Simulation summary

BiLaOS₂, two-dimensional structure, -1.6% biaxial strain in its plane / revPBE+D3(BJ) / electron affinity: 4.11 eV
C₃Hf₂NZr₂ (space group R3̄m) / optB88-vdW / density of states within about 0.2 eV of the Fermi level: 0.148 states/eV per atom
Pb₂HfSnO₆ (lead hafnium tin oxide) (space group I4/m), -1.6% biaxial strain in the (100) plane / PBEsol / volume: 13.3 Å³/atom
ordered Sn₀.₂₅Si₀.₇₅ (space group P3m1), +1.2% uniaxial strain along [1-100] / HSE06 (remark: doubtful) / calculated band gap: 0.45 eV
Al₂AsGaSb₂ (space group Imm2), +1.5% biaxial strain in the (001) plane / PW91 / volume: 28.3 Å³/atom
ordered NaTa₀.₅Nb₀.₅O₃ (space group R3), -1% biaxial strain in the (0001) plane / PBE / volume: 13.1 Å³/atom
FeNiO₂ (iron nickel oxide) (space group Imma) / PBE / energy of formation: -0.70 eV/atom
wurtzite MgO / GW (G0W0@PBE) / calculated smallest direct gap: 5.636 eV; vs lab value: MgO (Fm-3m): band gap = 7.7 eV (approximate)